| compound | space group | theory | net spin moment [μ_B/atom] |
|---|---|---|---|
| YCu5S4 | P-31m | r2SCAN+rVV10 | 0.00 |